{"formula": "CdHgBe3Se5", "sg": "Imm2", "case": "+2.4% axial strain along [100] at fixed cross-section", "xc": "vdW-DF2", "hole effective mass (harmonic mean over directions) [m₀]": 0.315}
{"formula": "PbSbAsO6", "sg": "P-31c", "case": "(0001) plane strained biaxially by -2.4%", "xc": "PBEsol", "hole effective mass (harmonic mean over directions) [m₀]": 0.607, "average in-plane stress (σ_xx + σ_yy)/2 (tensile > 0) [GPa]": -7.423}